Task: estimate the r2SCAN+rVV10 result for an N atom (bonded to 3 C, and to Hf of the surface) of intact adsorbed NMe3 on HfO₂(-111) (monoclinic, clean surface) (coverage 0.76 × 10¹⁴ cm⁻²).
Answer: bond length N-C 1.48 Å, bond length N-Hf (to the surface) 2.49 Å and height above the adsorbate-free surface's top heavy atom 1.2 Å